Computed values

compound  symmetry  functional  theoretical least direct gap [eV]  theoretical band gap with spin-orbit coupling [eV]
MoPoTe  P63mc  HSE06  1.36  0.85